a-SiO0.762N0.825 by r2SCAN+rVV10 (remark: a learned potential made the glass) => constant-volume specific heat (harmonic approximation, 500 K) 0.961 J/g·K, constant-volume specific heat (harmonic approximation, 600 K) 1.03 J/g·K
amorphous Sn74Zn17Ge9 oxide by r2SCAN+rVV10 (remark: a learned potential made the glass) => constant-volume specific heat (harmonic approximation, 100 K) 0.166 J/g·K, constant-volume specific heat (harmonic approximation, 150 K) 0.247 J/g·K, constant-volume specific heat (harmonic approximation, 200 K) 0.311 J/g·K, constant-volume specific heat (harmonic approximation, 250 K) 0.359 J/g·K, constant-volume specific heat (harmonic approximation, 300 K) 0.394 J/g·K, constant-volume specific heat (harmonic approximation, 400 K) 0.440 J/g·K
amorphous Sb32As21Te47 by r2SCAN+rVV10 (remark: a learned potential made the glass) => constant-volume specific heat (harmonic approximation, 100 K) 0.177 J/g·K, constant-volume specific heat (harmonic approximation, 150 K) 0.197 J/g·K, constant-volume specific heat (harmonic approximation, 200 K) 0.205 J/g·K, constant-volume specific heat (harmonic approximation, 250 K) 0.209 J/g·K, constant-volume specific heat (harmonic approximation, 300 K) 0.212 J/g·K, constant-volume specific heat (harmonic approximation, 400 K) 0.214 J/g·K
amorphous Sb34As20Se46 by r2SCAN+rVV10 (remark: a learned potential made the glass) => constant-volume specific heat (harmonic approximation, 100 K) 0.202 J/g·K, constant-volume specific heat (harmonic approximation, 150 K) 0.234 J/g·K, constant-volume specific heat (harmonic approximation, 200 K) 0.248 J/g·K, constant-volume specific heat (harmonic approximation, 250 K) 0.255 J/g·K, constant-volume specific heat (harmonic approximation, 300 K) 0.259 J/g·K, constant-volume specific heat (harmonic approximation, 400 K) 0.263 J/g·K
amorphous 81SiO2·12.5Li2O·6.5Y2O3 by r2SCAN+rVV10 (remark: a learned potential made the glass) => constant-volume specific heat (harmonic approximation, 100 K) 0.270 J/g·K, constant-volume specific heat (harmonic approximation, 150 K) 0.422 J/g·K, constant-volume specific heat (harmonic approximation, 200 K) 0.547 J/g·K, constant-volume specific heat (harmonic approximation, 250 K) 0.649 J/g·K, constant-volume specific heat (harmonic approximation, 300 K) 0.732 J/g·K, constant-volume specific heat (harmonic approximation, 400 K) 0.856 J/g·K
amorphous 27.9Ta2O5·27.1Al2O3·45HfO2 by r2SCAN+rVV10 (remark: a learned potential made the glass) => constant-volume specific heat (harmonic approximation, 500 K) 0.410 J/g·K, constant-volume specific heat (harmonic approximation, 600 K) 0.427 J/g·K
a-Si32C63H5 (at.%, 2.841 g/cm3) by r2SCAN+rVV10 (remark: a learned potential made the glass) => constant-volume specific heat (harmonic approximation, 100 K) 0.145 J/g·K, constant-volume specific heat (harmonic approximation, 150 K) 0.306 J/g·K, constant-volume specific heat (harmonic approximation, 200 K) 0.469 J/g·K, constant-volume specific heat (harmonic approximation, 250 K) 0.619 J/g·K, constant-volume specific heat (harmonic approximation, 300 K) 0.749 J/g·K, constant-volume specific heat (harmonic approximation, 400 K) 0.951 J/g·K
a-Co57B34P9 by r2SCAN (remark: a learned potential made the glass) => constant-volume specific heat (harmonic approximation, 500 K) 0.568 J/g·K, constant-volume specific heat (harmonic approximation, 600 K) 0.584 J/g·K
Co70Ga20B10 amorphous alloy by r2SCAN (remark: a learned potential made the glass; some cells are partly ordered) => constant-volume specific heat (harmonic approximation, 100 K) 0.231 J/g·K, constant-volume specific heat (harmonic approximation, 150 K) 0.311 J/g·K, constant-volume specific heat (harmonic approximation, 200 K) 0.355 J/g·K, constant-volume specific heat (harmonic approximation, 250 K) 0.380 J/g·K, constant-volume specific heat (harmonic approximation, 300 K) 0.397 J/g·K, constant-volume specific heat (harmonic approximation, 400 K) 0.415 J/g·K
amorphous Zn66Ga34 oxide by r2SCAN+rVV10 (remark: a learned potential made the glass) => constant-volume specific heat (harmonic approximation, 100 K) 0.231 J/g·K, constant-volume specific heat (harmonic approximation, 150 K) 0.327 J/g·K, constant-volume specific heat (harmonic approximation, 200 K) 0.401 J/g·K, constant-volume specific heat (harmonic approximation, 250 K) 0.455 J/g·K, constant-volume specific heat (harmonic approximation, 300 K) 0.494 J/g·K, constant-volume specific heat (harmonic approximation, 400 K) 0.544 J/g·K
amorphous 60.1SiO2·16.8La2O3·13.3Nb2O5·9.8Bi2O3 by r2SCAN+rVV10 (remark: a learned potential made the glass) => constant-volume specific heat (harmonic approximation, 100 K) 0.186 J/g·K, constant-volume specific heat (harmonic approximation, 150 K) 0.266 J/g·K, constant-volume specific heat (harmonic approximation, 200 K) 0.328 J/g·K, constant-volume specific heat (harmonic approximation, 250 K) 0.377 J/g·K, constant-volume specific heat (harmonic approximation, 300 K) 0.415 J/g·K, constant-volume specific heat (harmonic approximation, 400 K) 0.468 J/g·K
amorphous Hf85Y15 oxide by r2SCAN+rVV10 (remark: a learned potential made the glass) => constant-volume specific heat (harmonic approximation, 500 K) 0.334 J/g·K, constant-volume specific heat (harmonic approximation, 600 K) 0.344 J/g·K